First-principles data

We ran DFT-HSE06 on a neutral V_Sc center (site 2 of 3) in Sc5Al3N8 (No. 12) (32-atom host supercell) and found that its theoretical widest gap near the Fermi level is 1.021 eV and its theoretical gap between filled and empty levels is 0.000 eV.
We ran DFT-PBE on In2GaAlO6 (P-6m2) and found that its theoretical widest gap near the Fermi level is 1.917 eV and its theoretical gap between filled and empty levels is 1.917 eV.